First-principles data

Crystal & Case & Functional & Remark & Ground-state IAO charge of F [e] \\
\hline
SiO2/Si(001) (model 3) & added F atom (bonded to 1 Si at 1.60 Å; 1.4 Å into the amorphous SiO2 from the interface) at a regular Si-Si bond with added F (charge +1; 0.6 Å into the Si from the interface) in a stack & HSE06 hybrid DFT & one small model of the interface; the passivant doesn't stay bonded at the defect; the named bond stays whole, and another breaks & -0.54 \\
amorphous HfO2 on amorphous InGa3Zn2O8 & added F atom (bonded to 1 Ga at 1.92 Å, 1 Zn at 1.96 Å and 1 Hf at 2.60 Å; 0.8 Å into the amorphous InGa3Zn2O8 from the interface) at an O vacancy with added F (charge +1; 0.8 Å into the amorphous InGa3Zn2O8 from the interface) in a stack & HSE06 hybrid DFT & one small model of the interface; includes a wider rearrangement of the stack & -0.59 \\
Al2O3 on (0001)-oriented Al0.25Ga0.75N & added F atom (bonded to 3 Al at 1.75 to 2.07 Å; 1.1 Å into the amorphous Al2O3 from the interface at the N face (000-1) of Al0.25Ga0.75N) at an O vacancy with added 2 F (charge 0; 1.2 Å into the amorphous Al2O3 from the interface at the N face (000-1) of Al0.25Ga0.75N) in a stack & HSE06 hybrid DFT & one small model of the interface; the glass has partly ordered & -0.46 \\